DD-PBE0 on HSE06 geometries gives substitutional gallium on the hafnium site (Ga_{Hf}) in ZrHfO4 (Pc) (polar orthorhombic phase, Hf and Zr in alternate (001) planes, charge -2, spin 1/2, about C1 symmetry, nucleus: Zr with 7 O at 2.01 to 2.29 Å, 3.46 Å from the atom with the most spin) (remark: this charge is never the stable one) a quadrupole coupling eQVzz/h of ⁹¹Zr of -24.2 MHz and a net spin on the atom (in its Voronoi cell) of 0.006 electrons.

r2SCAN on HSE06 geometries gives substitutional iron on the zirconium site (Fe_{Zr}) in monoclinic ZrO2 (charge 0, spin 2, about C1 symmetry, nucleus: Zr with 7 O at 2.04 to 2.27 Å, 3.15 Å from the atom with the most spin) (remark: not checked against measurements; the ground state is unsure) a quadrupole coupling eQVzz/h of ⁹¹Zr of -21.8 MHz.